First-principles data

crystal, space group, case, method, remark, result
"hydroxylated (111) surface of bixbyite-type Y2O3, bearing 3.1 bridging OH groups per square nanometre", -, "reaction O-H* + YCp3 → O-Y(C5H5)2* + CpH (first ligand exchange), 1.94 nm² supercell", RPBE//r²SCAN+rVV10, not checked against measurements, "adsorption energy prior to reaction, negative for binding 0.49 eV; reaction energy after desorption of the gaseous product, relative to the separated reactants 0.32 eV; E_rxn at the most stable site found (separated products vs. separated reactants) -0.08 eV; reaction energy to the adsorbed product state, referenced to the separated reactants, before desorption 0.59 eV; desorption energy of the gas-phase product -0.28 eV"
bare C54-TiSi2(001), -, "Cl atom (bonded to W) of intact adsorbed WCl5, coverage 0.64 per nm²", RPBE ΔSCF on r²SCAN+rVV10 geometries, "not checked against measurements; the thin slab distorts; the surface is metastable, as it has a lower form; at best metastable, as a reacted form is lower; a charge-transfer final state, so the main line may lie higher", Cl 2p3/2 binding energy shift relative to Cl bonded to H in gas-phase HCl (work function of the adsorbate-free surface added) -6.25 eV
"hydroxylated β-Ga2O3(010) (5.8 terminal OH/nm², 5.8 bridging OH/nm²)", -, "C atom (in C4H10Ga; bonded to 3 H and C; C-C 1.53 Å) of the adsorbed product of the step O-H* + GaEt3 → O-GaEt2* + C2H6, adsorbate coverage of 0.73 per nm²", PBEsol ΔSCF on r²SCAN+rVV10 geometries, "its lab check passed, but had no case like this; the product may have lower forms", "C 1s binding energy (referenced to the vacuum level of the adsorbate-free surface, calibrated to one measured line) 289.82 eV"
AsGa, -, "nearest-neighbor V_Ga–B_Ga pair, charge -1, Cs symmetry, local vibrational mode: the 3rd highest of 3", PBEsol at r²SCAN's lattice, -, harmonic frequency calculated in the 64-atom host supercell with one k-point 480 1/cm
dissociation of adsorbed CH3N(CH2)CH2CH2N into adsorbed CH2N(CH2)CH2CH2N and H on the Co/Si-terminated CoSi2(110) surface, -, -, harmonic transition-state theory on RPBE//rev-vdW-DF2, -, log10 of the forward rate constant in s⁻¹ at 200 °C 0.7; log10 of the forward rate constant in s⁻¹ at 300 °C 2.8; log10 of the forward rate constant in s⁻¹ at 400 °C 4.3; log10 of the backward rate constant in site⁻¹ s⁻¹ at 300 °C and unit coverages 5.9
single Co adatom on Ta(110) with Ge in a quarter of its top layer, -, -, RPBE, "not checked against measurements; a lower route may have been missed; a lower site may have been missed; the adatom is metastable, as it's lower once it enters or rearranges the surface; it may sink or react before it hops; the clean slab's structure differs between functionals; the added element's arrangement is assumed", barrier for replacement of a surface-layer atom by the adatom (exchange process) 0.284 eV
BN, F-43m, "silicon on the boron site at the undissociated screw dislocation, Burgers vector 1/2⟨110⟩, line along ⟨110⟩, lowest-energy core found, one defect per 10.2 Å of dislocation line", r2SCAN meta-GGA, not checked against measurements, core-site defect level (+1/0) above bulk E_v 2.97 eV; core-site defect level (0/-1) above bulk E_v 3.08 eV
"a 2-atom Mn cluster on a free monolayer of MoS2, with one top S in 16 missing", -, "lowest form found, unreacted with the surface", HSE06+D3(BJ)//r²SCAN+rVV10, the same calculation in r2SCAN+rVV10 missed its lab check; the flat form isn't level, mean adsorption energy per atom relative to free atoms (positive = exothermic) 2.60 eV